With PBEsol, we obtain for CaRuRhP2 [#119] a resistivity times mean free path, ρλ (in the basal plane) of 18.61 10⁻¹⁶ Ω m², a resistivity times mean free path, ρλ (along c) of 14.49 10⁻¹⁶ Ω m², a Poisson's ratio (Hill average) of 0.234, a longitudinal speed of sound in a polycrystal of 6.256 km/s, a transverse speed of sound in a polycrystal of 3.687 km/s and an elastic Debye temperature of 488.5 K.